VMoC in P3m1, No. 156
functional: PBE
volume: 11.8 Å³/atom